r²SCAN on HSE06 geometries run on baddeleyite (ZrO2), N incorporated on the O sublattice adjacent to Cl incorporated on the O sublattice, charge +1, spin 1/2, on the O site with 3 Zr at a mean 2.09 Å and the O site with 3 Zr at a mean 2.09 Å, about C1 symmetry, nucleus: Cl with 3 Zr at 2.42 to 2.63 Å and 3 O at 2.65 to 2.71 Å, part of the defect, 2.8 Å from the atom with the most spin (remark: this charge is never the stable one) finished: CQ(³⁵Cl) = 9.04 MHz, Voronoi spin population of the atom = 0.001 electrons
DD-PBE0 on HSE06 geometries run on alpha-Al2O3 (R-3c), Si incorporated on the Al sublattice adjacent to Cl incorporated on the O sublattice, charge +1, spin 1/2, about C1 symmetry, nucleus: Cl with 3 Al at 2.12 to 2.23 Å and 1 Si at 2.38 Å, part of the defect, 2.38 Å from the atom with the most spin (remark: this charge is never the stable one; the sign means little, as η is near 1) finished: CQ(³⁵Cl) = 14.1 MHz
PBEsol on HSE06 geometries run on monoclinic Ga2O3, Li incorporated on the Ga sublattice adjacent to Cl incorporated on the O sublattice, charge +1, spin 1, on the Ga site with 4 O at a mean 1.84 Å and the O site with 3 Ga at a mean 1.91 Å, about Cs symmetry, nucleus: Cl with 1 Li at 2.24 Å and 2 Ga at 2.35 Å, part of the defect, 3.01 Å from the atom with the most spin finished: CQ(³⁵Cl) = 15.9 MHz, Voronoi spin population of the atom = 0.033 electrons